DFT results

According to PBE, an ultrathin sheet of GeSb2Te4 (remark: without LO-TO splitting) has a highest zone-center phonon frequency of 183 cm-1.